DFT results

Compound  Space group  Theory  Result
Tl3PaPu3Se8  R-3m  r2SCAN+rVV10  formation energy -1.43 eV per atom
lanthanum iron aluminum oxide La2FeAlO6  R-3  r2SCAN+U  Curie Weiss temperature -67 K
Hf3Ti2Pt3 intermetallic  P63/mcm  r2SCAN meta-GGA  states at Fermi level with spin-orbit coupling 0.60 per eV per atom; cohesive energy with spin-orbit coupling 6.36 eV/atom
Sc4Rh5Al intermetallic  P4/mmm  r2SCAN meta-GGA  volume 15.9 Å³ per atom
zirconium palladium nitride Zr6PdN  P-1  r2SCAN meta-GGA  mean Bader basin volume (Zr) 19.6 Å³; mean Bader basin volume (Pd) 28.2 Å³; mean Bader basin volume (N) 11.9 Å³
CeNpO2Te  I4mm  r2SCAN meta-GGA  electron effective mass 3.50 electron masses
copper plutonium bromide Cu5PuBr12  C2/m  r2SCAN+U+rVV10  magnetic moment 0.39 μB per atom
potassium uranium selenide K2USe3  C2/m  r2SCAN+rVV10  site moments (U) 2.06 μB
ScHf intermetallic  P-6m2  r2SCAN meta-GGA  mean Bader charge (Sc) 1.08 e; mean Bader charge (Hf) -1.08 e
La5NiAg4 intermetallic  P4/mmm  r2SCAN meta-GGA  resistivity times mean free path along worst axis 17.3 ×10⁻¹⁶ Ω m²
CaAu5Ga  I-4m2  r2SCAN meta-GGA  nearest neighbours (Au–Ga) 2.64 Å; nearest neighbours (Au–Au) 2.80 Å; nearest neighbours (Ca–Au) 3.05 Å
As2Te2Se  R-3m  r2SCAN+rVV10  bulk over shear modulus 1.54; longitudinal sound speed 3.32 km/s; transverse sound speed 1.96 km/s; mean sound speed 2.17 km/s; Debye temperature 216 K; minimum lattice thermal conductivity 0.45 W/(m K)
barium magnesium arsenide BaMg2As2  I4/mmm  r2SCAN+rVV10  electrons per atom (filled shells, Ba 5p) 6.0; band centre from the valence band top (filled shells, Ba 5p) -13.73 eV; electrons per atom (filled shells, As 4s) 1.8; band centre from the valence band top (filled shells, As 4s) -10.11 eV; electrons per atom (filled shells, As 4p) 4.9; band centre from the valence band top (filled shells, As 4p) -1.99 eV
C3H5LiO2  P21/c  r2SCAN+rVV10  nearest neighbours (H–C) 1.09 Å; nearest neighbours (C–O) 1.26 Å; nearest neighbours (Li–O) 1.90 Å
YSc  Pmma  r2SCAN meta-GGA  permittivity at 633 nm (ε1) -0.07; permittivity at 633 nm (ε2) 20
bismuth iron oxide Bi12FeO20  I222  r2SCAN+U  sizes of spin moments (with spin-orbit coupling, Fe) 3.15 μB; net spin moment (with spin-orbit coupling) 3.99 μB per formula unit
Mn2CaSbO4  C2/c  r2SCAN+U  magnetic moment 0.01 μB per atom
Fe7ZnAl4 intermetallic  P-3m1  r2SCAN meta-GGA  volume 12.5 Å³ per atom
strontium palladium platinum phosphide Sr2Pd2Pt2P3  I-4m2  r2SCAN meta-GGA  shear modulus 49.0 GPa; Young's modulus 129 GPa; Poisson ratio 0.32; density 8.50 g/cm³; hydrostatic bulk modulus 118 GPa; universal anisotropy index 0.06
KVO5P  P212121  r2SCAN+U  energy above hull 26 meV/atom; density 2.85 g/cm³
C22H18CuN10O14S4  P-1  r2SCAN+rVV10  other spins edge below the valence band top 0.00 eV; other spins edge above the conduction band bottom 0.24 eV
LaAg2Zn10  Fmmm  r2SCAN meta-GGA  states at the Fermi level 0.33 per eV per atom
YScNiCu intermetallic  Amm2  r2SCAN meta-GGA  electrons per atom (filled shells, Cu 3d) 9.7; band centre from the Fermi level (filled shells, Cu 3d) -3.61 eV
La6Sb2PSe3  C2/m  r2SCAN+rVV10  colour CIELAB (L*) 60; colour CIELAB (a*) -4; colour CIELAB (b*) -2; colour CIELAB (C*) 4
MnNi3  R-3m  r2SCAN meta-GGA  log moment slope with log volume 0.47; hydrostatic bulk modulus 186 GPa
C2H12N2O16S3U2  P1  HSE06 hybrid DFT  calculated least direct gap 4.27 eV; calculated band gap with spin-orbit coupling 4.03 eV; calculated least direct gap with spin-orbit coupling 4.03 eV
Li2AgYBr6  C2  r2SCAN+rVV10  nearest neighbours (Li–Br) 2.72 Å; nearest neighbours (Y–Br) 2.79 Å; nearest neighbours (Ag–Br) 2.82 Å
YTaIr2Sb2  Pmn21  r2SCAN meta-GGA  formation energy -0.87 eV per atom
PdSBr2  P-1  r2SCAN+rVV10  formation energy -0.30 eV per atom
BaNi5 intermetallic  P6/mmm  r2SCAN meta-GGA  colour CIELAB (L*) 80; colour CIELAB (a*) 0.00; colour CIELAB (b*) 4; colour CIELAB (C*) 4
lanthanum silver silicide La3Ag7Si4  C2/m  r2SCAN meta-GGA  calculated band gap 0.00 eV
La2Sc2Ge2C  I4/mmm  r2SCAN meta-GGA  interband ε2 (0.5 eV) 19; interband ε2 (0.75 eV) 19; interband ε2 (1 eV) 15; interband ε2 (1.25 eV) 22; interband ε2 (1.5 eV) 23; interband ε2 (2 eV) 13